First-principles data

Ga$_{3}$PtMg (100) surface [I4mm], 7.6 Å film; r2SCAN+rVV10 (remark: doubtful: it includes the strain energy of another functional's geometry); surface energy σ: 1.12 J m⁻²
TiRuSi [Pnma], (100) surface, 12.1 Å film; HSE06 (remark: doubtful: it includes the strain energy of another functional's geometry); surface energy σ: 3.02 J m⁻²
Co4Cu [R-3m], (10-11) surface, 4.2 Å film; PBEsol; surface energy σ: 2.76 J m⁻²
In$_{2}$Rh (101) surface [I4/mcm], 4.3 Å film; MACE-MPA-0 (machine-learned potential) (remark: doubtful: the cells may differ in a second way, such as a distortion that only some of them made, so their differences needn't come from the stated change); surface energy σ: 0.79 J m⁻²